DFT results

formula & system & functional & remark & Fermi level above the amorphous InGaZnO4 VBM at which charge states +6 and +4 have equal formation energy [eV] \\
\hline
C_O point defect close to the interface of amorphous Al2O3 on amorphous InGaZnO4 & within non-crystalline InGaZnO4, 6.3 Å from interface no. 2 & HISS & one site in one model; one charge is only metastable; the defect moves or rebonds away from this site; includes a wider rearrangement of the stack; an unsure charge correction; its depth differs with its charge; the same calculation in HSE06 missed its lab check & 5.99 \\